Calculated properties

[HSE06 (relaxed in HSE06)] H_i defect in amorphous Sn-Zn oxide, cation ratio Sn:Zn = 1:1, average over sites (remark: a learned potential made the glass; not checked against measurements; leaves out levels buried in the valence band, so may be too shallow; some of its traps are shallow in r2SCAN, and may ionise in a larger cell): occupied KS defect state energy referenced to the conduction-band minimum in the -1 charge state, as OH beside two trapped electrons = -1.05 eV